Computed values

With HISS, we obtain for osmium at the zinc position (Os_Zn) in ZnO (net spin moment: 1 μB for charge +3, 0 μB for charge +2) (remark: such barriers missed their lab check, and real ones can be far lower) a classical electron capture barrier at charge +3 from the configuration coordinate diagram of 0.36 eV, a Marcus electron-capture barrier, q = +3 of 0.38 eV and a non-radiative hole-capture barrier by Marcus theory, starting from charge state +2 of 0.03 eV. Calculations on a defect pair of a vacancy on the nitrogen sublattice and oxygen at the nitrogen position (V_N–O_N) in β-Si3N4 (N sites with 3 Si ligands, mean bond length 1.73 Å, and 3 Si ligands, mean bond length 1.74 Å, net spin moment 0 μB when the charge is +2 and 1 μB when it is +1, metastable geometry at charge +1) with DD-r2SCAN (remark: one charge is never the lowest (negative U); the pair isn't bound at some charges; from an extrapolated curve; such barriers missed their lab check, and real ones can be far lower) yield a classical electron capture barrier at charge +2 from the configuration coordinate diagram of 1.88 eV. Calculations on a defect pair of a native oxygen interstitial and a gallium-on-zinc antisite defect (O_i–Ga_Zn) in InGaZnO4 (No. 10) (cation-ordered structure, total magnetic moment 0 μB for q = +1 and 1 μB for q = 0, metastable configuration at q = +1) with DD-r2SCAN (remark: a lower electronic state was found; one charge is never the lowest (negative U); the pair isn't bound at some charges; one vibration describes it poorly; from an extrapolated curve; such barriers missed their lab check, and real ones can be far lower) yield a classical electron capture barrier at charge +1 from the configuration coordinate diagram of 0.57 eV, a Marcus electron-capture barrier, q = +1 of 0.35 eV and a non-radiative hole-capture barrier by Marcus theory, starting from charge state 0 of 0.10 eV. Calculations on molybdenum at the titanium position (Mo_Ti) in rutile TiO2 (No. 136) (net spin moment: 0 μB for charge +2, 1 μB for charge +1) with HISS (remark: depends on the cell's size; from an extrapolated curve; such barriers missed their lab check, and real ones can be far lower) yield a classical electron capture barrier at charge +2 from the configuration coordinate diagram of 0.06 eV. With r²SCAN, we obtain for a defect pair of carbon in an interstitial position and tellurium on a lattice site (C_i–Te_Si) in Si (net spin moment: 0 μB for charge +2, 1 μB for charge +1) (remark: the carrier changes its orbital on the way; such barriers missed their lab check, and real ones can be far lower) a classical h⁺ capture barrier (CCD curve crossing, q_initial = +1) of 0.34 eV and a non-radiative hole-capture barrier by Marcus theory, starting from charge state +1 of 0.06 eV. Calculations on S on O's site next to a vacancy of Ga in β-Ga2O3 (C2/m) (on the Ga site with 4 O neighbours at a mean 1.84 Å and the O site with 3 Ga neighbours at a mean 1.87 Å, net spin 1 μB at charge 0 and 0 μB at charge -1) with DD-r2SCAN (remark: the same atoms are lower as another defect; the host also self-traps holes; from an extrapolated curve; such barriers missed their lab check, and real ones can be far lower) yield a classical h⁺ capture barrier (CCD curve crossing, q_initial = -1) of 1.89 eV. Calculations on bromine at the oxygen position (Br_O) in bixbyite In2O3 (No. 206) (net spin moment: 1 μB for charge +2, 0 μB for charge +1) with HSE (remark: the host also self-traps holes; such barriers missed their lab check, and real ones can be far lower) yield a classical h⁺ capture barrier (CCD curve crossing, q_initial = +1) of 0.11 eV. Calculations on a defect pair of hydrogen in an interstitial position and a vacancy on the silicon sublattice (H_i–V_Si) in α-quartz SiO2 (total magnetic moment 1 μB for q = -2 and 0 μB for q = -3, metastable configuration at q = -3) with r²SCAN (remark: one charge is never the lowest (negative U); an unsure charge correction; one vibration describes it poorly; such barriers missed their lab check, and real ones can be far lower) yield a classical electron capture barrier at charge -2 from the configuration coordinate diagram of 0.09 eV. With DD-r2SCAN, we obtain for Si on Hf's site in HfZrO4 (Pc) (net spin 1 μB at charge -1 and 0 μB at charge -2) (remark: a lower electronic state was found; such barriers missed their lab check, and real ones can be far lower) a classical electron capture barrier at charge -1 from the configuration coordinate diagram of 0.02 eV and a Marcus electron-capture barrier, q = -1 of 0.04 eV. Calculations on a defect pair of hydrogen in an interstitial position and a native carbon interstitial (H_i–C_i) in 4H-SiC (total magnetic moment 1 μB for q = 0 and 0 μB for q = -1, metastable configuration at q = -1) with DD-r2SCAN (remark: such barriers missed their lab check, and real ones can be far lower) yield a classical electron capture barrier at charge 0 from the configuration coordinate diagram of 0.05 eV and a Marcus electron-capture barrier, q = 0 of 0.04 eV. Calculations on a vacancy on the boron sublattice (V_B) in zinc-blende BN (total magnetic moment 2 μB for q = +1 and 3 μB for q = 0, metastable configuration at q = +1) with HSE (remark: may be a broken-symmetry spin state; such barriers missed their lab check, and real ones can be far lower) yield a classical h⁺ capture barrier (CCD curve crossing, q_initial = 0) of 0.01 eV and a non-radiative hole-capture barrier by Marcus theory, starting from charge state 0 of 0.01 eV. Calculations on P on Ge's site next to P on Ge's site in diamond-cubic Ge (Fd-3m) (net spin 0 μB at charge +2 and 1 μB at charge +1) with r²SCAN (remark: the pair isn't bound at some charges; one charge would lose its carrier to a band; the carrier changes its orbital on the way; from an extrapolated curve; such barriers missed their lab check, and real ones can be far lower) yield a classical electron capture barrier at charge +2 from the configuration coordinate diagram of 0.04 eV, a Marcus electron-capture barrier, q = +2 of 0.02 eV, a classical h⁺ capture barrier (CCD curve crossing, q_initial = +1) of 0.09 eV and a non-radiative hole-capture barrier by Marcus theory, starting from charge state +1 of 0.08 eV. With DD-r2SCAN, we obtain for a vacancy of O next to interstitial H in monoclinic HfO2 (P21/c) (on the O site with 3 Hf neighbours at a mean 2.08 Å, net spin 1 μB at charge +2 and 0 μB at charge +1, in a metastable form at charge +2) (remark: one charge is never the lowest (negative U); the pair isn't bound at some charges; the carrier changes its orbital on the way; the host also self-traps holes; from an extrapolated curve; such barriers missed their lab check, and real ones can be far lower) a classical h⁺ capture barrier (CCD curve crossing, q_initial = +1) of 0.08 eV. With DD-r2SCAN, we obtain for Al on Ga's site next to Zn on Ga's site in wurtzite GaN (P63mc) (net spin 1 μB at charge 0 and 0 μB at charge -1) (remark: from an extrapolated curve; such barriers missed their lab check, and real ones can be far lower) a classical h⁺ capture barrier (CCD curve crossing, q_initial = -1) of 0.01 eV and a non-radiative hole-capture barrier by Marcus theory, starting from charge state -1 of 0.00 eV. Calculations on a vacancy on the germanium sublattice (V_Ge) in alpha-quartz GeO2 (No. 152) (total magnetic moment 0 μB for q = 0 and 1 μB for q = -1, metastable configuration at q = -1) with r²SCAN (remark: one charge is never the lowest (negative U); such barriers missed their lab check, and real ones can be far lower) yield a classical h⁺ capture barrier (CCD curve crossing, q_initial = -1) of 1.56 eV. Calculations on nitrogen at the oxygen position (N_O) in sapphire (Al2O3) (net spin moment: 0 μB for charge +3, 1 μB for charge +2) with r²SCAN (remark: it has rearranged away from the named sites; one charge would lose its carrier to a band; from an extrapolated curve; such barriers missed their lab check, and real ones can be far lower) yield a classical electron capture barrier at charge +3 from the configuration coordinate diagram of 0.40 eV. Calculations on chromium at the zinc position (Cr_Zn) in ZnSe (net spin moment: 4 μB for charge 0, 5 μB for charge -1) with HSE (remark: such barriers missed their lab check, and real ones can be far lower) yield a classical electron capture barrier at charge 0 from the configuration coordinate diagram of 0.00 eV and a Marcus electron-capture barrier, q = 0 of 0.00 eV. With DD-r2SCAN, we obtain for titanium at the hafnium position (Ti_Hf) in zircon-type HfSiO4 (net spin moment: 1 μB for charge +1, 0 μB for charge 0) (remark: the carrier changes its orbital on the way; from an extrapolated curve; such barriers missed their lab check, and real ones can be far lower) a classical h⁺ capture barrier (CCD curve crossing, q_initial = 0) of 0.09 eV and a non-radiative hole-capture barrier by Marcus theory, starting from charge state 0 of 0.09 eV. With r²SCAN, we obtain for nitrogen at the oxygen position (N_O) in monoclinic ZrO2 (No. 14) (3-coordinate O site, mean O–Zr bond length 2.09 Å, spin-only moments 1 μB (charge +2) and 0 μB (charge +1), charge +1 in a higher-lying local minimum) (remark: it has rearranged away from the named sites; one charge is never the lowest (negative U); the host also self-traps holes; such barriers missed their lab check, and real ones can be far lower) a classical h⁺ capture barrier (CCD curve crossing, q_initial = +1) of 0.01 eV and a non-radiative hole-capture barrier by Marcus theory, starting from charge state +1 of 0.00 eV. With r²SCAN, we obtain for a defect pair of a vacancy on the gallium sublattice and carbon at the arsenic position (V_Ga–C_As) in GaAs (net spin moment: 2 μB for charge -2, 1 μB for charge -3) (remark: the pair isn't bound at some charges; from an extrapolated curve; such barriers missed their lab check, and real ones can be far lower) a classical h⁺ capture barrier (CCD curve crossing, q_initial = -3) of 0.75 eV. Calculations on a defect pair of a vacancy on the aluminum sublattice and zinc at the aluminum position (V_Al–Zn_Al) in AlN (total magnetic moment 2 μB for q = -2 and 1 μB for q = -3, metastable configuration at q = -3) with DD-r2SCAN (remark: the pair isn't bound at some charges; from an extrapolated curve; such barriers missed their lab check, and real ones can be far lower) yield a classical electron capture barrier at charge -2 from the configuration coordinate diagram of 1.68 eV. Calculations on copper at the aluminum position (Cu_Al) in rhombohedral LaAlO3 (No. 167) (net spin moment: 1 μB for charge +1, 2 μB for charge 0) with HSE (remark: from an extrapolated curve; such barriers missed their lab check, and real ones can be far lower) yield a classical h⁺ capture barrier (CCD curve crossing, q_initial = 0) of 0.11 eV and a non-radiative hole-capture barrier by Marcus theory, starting from charge state 0 of 0.13 eV. With HSE, we obtain for Zr on Ga's site in zinc-blende GaP (F-43m) (net spin 0 μB at charge +1 and 1 μB at charge 0) (remark: from an extrapolated curve; such barriers missed their lab check, and real ones can be far lower) a classical electron capture barrier at charge +1 from the configuration coordinate diagram of 1.77 eV.